Computed values

Crystal	Space group	Case	Functional	Remark	Result
Ag1 In1 Sn2	P4/mmm, tetragonal	-	r2SCAN meta-GGA	-	ΔE$_f$ 0.1 eV/atom
Cd4 Mg1 S3 Se2 (11$\bar{2}$0) surface	R3m, rhombohedral	d$_{slab}$ = 4.2 Å	r2SCAN+D3(BJ)	-	valence band maximum below the vacuum level 6.2 eV
Fe2 Mn1 N1 Zn1	P4/mmm, tetragonal	neutral N-site vacancy (VN), supercell of 30 atoms	r2SCAN meta-GGA	-	electronic DOS in a window of about ±0.4 eV centered on the Fermi energy 0.558 states/eV per atom; spin polarization around the Fermi energy -51.99 %; total magnetic moment per cell 49.43 Bohr magnetons; largest atomic spin magnetic moment 3.303 Bohr magnetons
Ba3In2Sn3	Cmcm	-	r2SCAN+SOC	doubtful: it includes the strain energy of another functional's geometry	ΔE$_f$ -0.7 eV/atom
MgLa2Y	C2/m	Cd substituting for Mg, 1 in 8	r2SCAN meta-GGA	-	cell length a 7.611 angstrom; lattice parameter b 7.611 angstrom; c 9.832 angstrom; average nearest-neighbor distance at the 12-coordinate dopant site 3.500 angstrom; per-atom volume change ΔV/V$_0$ -0.348 %
Cu4 Ni4 Sr3	I$\bar{4}$2m, tetragonal	Ca replacing Sr (CaSr), 1 out of 9	r2SCAN+rVV10	-	energy of substitution -0.1 eV
Bi2 La1 Pd1	C2/m, monoclinic	neutral Pd-site vacancy (VPd), 32 atoms per supercell, pure elements as reference	HSE06 hybrid DFT	doubtful: it includes the strain energy of another functional's geometry	formation energy E$_f$ 1.1 eV
Ca1 Pd6 Sn6	C2/m, monoclinic	-	r2SCAN meta-GGA	-	electronic DOS in a window of about ±0.4 eV centered on the Fermi energy 0.398 states/eV per atom
Cr1 I3	P$\bar{3}$1m, trigonal	neutral I-site vacancy (VI), supercell of 24 atoms	optB88-vdW	-	total magnetic moment per cell 19 Bohr magnetons; largest atomic spin magnetic moment 3.399 Bohr magnetons
CaGe2O5	P-1	W substituting for Ca, 1 in 4	r2SCAN+D3(BJ)	-	energy of substitution 9.0 eV
Mo1 Ni1 Ti4	P4/mmm, tetragonal	-	HSE06 hybrid DFT	-	electronic DOS in a window of about ±0.4 eV centered on the Fermi energy 1.017 states/eV per atom
Pt2CoNiGa2	P-1	-	r2SCAN meta-GGA	-	cell volume per atom 13 A^3/atom
Ba1 Be1 H1 P1 (11$\bar{2}$0) surface	P3m1, trigonal	d$_{slab}$ = 13.9 Å	r2SCAN meta-GGA	-	valence band maximum below the vacuum level 3.7 eV
S1 Se7 Ta2 W2	Pm, monoclinic	-	HSE06 hybrid DFT	-	electronic DOS in a window of about ±0.4 eV centered on the Fermi energy 0.344 states/eV per atom
Mo1 O8 V1 W2	Cmmm, orthorhombic	-	r2SCAN meta-GGA	doubtful	magnetization M 0.4 μB per atom
ordered Mg$_{0.5}$Cd$_{0.5}$Te (0 1 0) surface	C2/m, monoclinic	d$_{slab}$ = 4.2 Å	DFT (PBEsol)	-	surface energy γ 0.3 J m⁻²
SrPdAuSi2	I-4m2	(100) surface, 4.3 Å film	GAM	-	computed band gap 0.0 eV
Cs1 Pd1 Te1 (0 1 0) surface	C2/m, monoclinic	d$_{slab}$ = 6.9 Å	r2SCAN meta-GGA	-	CBM depth below vacuum 3.2 eV
Fe1 Si2 Zr2 (0 1 0) surface	C2/m, monoclinic	d$_{slab}$ = 7.7 Å	DFT (PBEsol)	-	work function Φ 4.2 eV
CuSbSnS4	Imma	Pb substituting for Sb, 1 in 4	DFT (PBEsol)	-	energy of substitution 0.0 eV
Ca1 H4 K1 Rb1	I4mm, tetragonal	-	r2SCAN meta-GGA	-	cell length a 4.443 angstrom; c 14.47 angstrom
Ba1 Hf1 Se3	Cmcm, orthorhombic	-	r2SCAN meta-GGA	-	m$_e$* 0.26 m_e
ordered Ta$_{0.2}$Nb$_{0.8}$W	P4/mmm, tetragonal	neutral antisite Nb on the W sublattice (NbW) (site 2 of 3), supercell of 40 atoms	BEEF-vdW	-	electronic DOS in a window of about ±0.4 eV centered on the Fermi energy 0.782 states/eV per atom
Al2 Ga4 N3 P3	P2, monoclinic	Sn replacing P (SnP) (next to 4 Ga), 1 out of 6	OFR2	-	energy of substitution 2.8 eV